Calculated properties

H2Mg2SiO5 in Imm2
functional: DFT (PBEsol)
hole conductivity effective mass (directional harmonic mean): 6.708 mₑ

ilmenite-type zinc metagermanate, uniaxial strain ∥ [1-100]: +2%
functional: DFT (PBE)
remark: doubtful
hole conductivity effective mass (directional harmonic mean): 2.788 mₑ

W3MoO12 in Pmmm
functional: DFT (PBE)
remark: doubtful
hole conductivity effective mass (directional harmonic mean): 1.917 mₑ

ZrSiC2 in P3m1
functional: DFT (PBEsol)
hole conductivity effective mass (directional harmonic mean): 0.207 mₑ

Ba2ZrTiO6 in P4/mmm, +3% uniaxial strain along [001]
functional: DFT (LDA)
remark: doubtful
hole conductivity effective mass (directional harmonic mean): 1.343 mₑ

monoclinic sodium hydroxide
functional: PW91
remark: doubtful
hole conductivity effective mass (directional harmonic mean): 1.373 mₑ

SnHfSr2O6 in P4/mcc
functional: r2SCAN+rVV10
remark: doubtful
hole conductivity effective mass (directional harmonic mean): 2.268 mₑ

Ga2Al3Sb5 in Cm
functional: DFT (PBE)
hole conductivity effective mass (directional harmonic mean): 0.095 mₑ

moschelite (mercurous iodide), uniaxial strain ∥ [100]: +0.75%
functional: DFT (LDA)
remark: doubtful
hole conductivity effective mass (directional harmonic mean): 0.357 mₑ

Zn2Na2CSe in P4mm, uniaxial strain ∥ [110]: +1.5%
functional: DFT (PBEsol)
remark: doubtful
hole conductivity effective mass (directional harmonic mean): 0.788 mₑ

α-selenium monobromide
functional: DFT (r2SCAN)
remark: doubtful
hole conductivity effective mass (directional harmonic mean): 1.431 mₑ

BiAu2SbS4 in Cc
functional: PBEsol+D3
hole conductivity effective mass (directional harmonic mean): 0.651 mₑ

Al2PAs in P3m1
functional: WC
hole conductivity effective mass (directional harmonic mean): 0.327 mₑ

SnMgSiGeN4 in Cm, +2% biaxial strain in the (001) plane
functional: DFT (PBEsol)
remark: doubtful
hole conductivity effective mass (directional harmonic mean): 0.636 mₑ

Al2GaP3 in Cc, (010) biaxial strain, ε = +3.6%
functional: DFT (LDA)
hole conductivity effective mass (directional harmonic mean): 0.269 mₑ

Ga2InBN4 in Pm
functional: LAK
hole conductivity effective mass (directional harmonic mean): 0.459 mₑ